When AgAl4Co2 (R3m) is calculated with PET-OMat-S (machine-learned potential), the lowest optical phonon at the zone centre (negative if imaginary) is 50.10 cm⁻¹.
When Au6CuIn2 (P42/mnm) is calculated with PBEsol, the lowest optical phonon at the zone centre (negative if imaginary) is 40.94 cm⁻¹.
We ran PBEsol on AuRhSn2 (P-3m1) and found that its lowest optical phonon at the zone centre (negative if imaginary) is 84.29 cm⁻¹.
We ran PBEsol on BiSc3Te2 (I4/mmm) and found that its lowest optical phonon at the zone centre (negative if imaginary) is 40.22 cm⁻¹.
When Al3Mn (P42/mnm) is calculated with PBEsol, the lowest optical phonon at the zone centre (negative if imaginary) is 76.41 cm⁻¹.
We ran EAM (force field) on Fe2Pt2Ni5 (C2/m) and found that its lowest optical phonon at the zone centre (negative if imaginary) is 65.30 cm⁻¹.
When Ca2Ge3O8 (C2/m) is calculated with rigid-ion Morse (force field), the lowest optical phonon at the zone centre (negative if imaginary) is 102.2 cm⁻¹.
When Ba3CuPd3 (C2/m) is calculated with PBEsol, the lowest optical phonon at the zone centre (negative if imaginary) is 33.72 cm⁻¹.
When As2CaCo4 (P42/mnm) is calculated with PBEsol, the lowest optical phonon at the zone centre (negative if imaginary) is 137.5 cm⁻¹.
We ran PET-MAD-S 1.6 (machine-learned potential) on Sc3Zn2Ga (P-3m1) and found that its lowest optical phonon at the zone centre (negative if imaginary) is 84.15 cm⁻¹.
We ran PET-OMAD-S (machine-learned potential) on BiTaTi2 (P4/mmm) and found that its lowest optical phonon at the zone centre (negative if imaginary) is 97.29 cm⁻¹.
When Hf2N4NbZr (R-3m) is calculated with PBEsol, the lowest optical phonon at the zone centre (negative if imaginary) is 93.46 cm⁻¹.